Calculated properties

Calculations on rhombohedral ZnSiCS [R3m, no. 160] with DFT-PBE yield a density of states within about 0.4 eV of the Fermi energy of 0.218 states/eV per atom.
With DFT-PBEsol, we obtain for cubic PdF2 [Pa-3, no. 205] (remark: doubtful: a missing or small moment may come from starting with too little spin, or none) a density of states within about 0.4 eV of the Fermi energy of 0.678 states/eV per atom.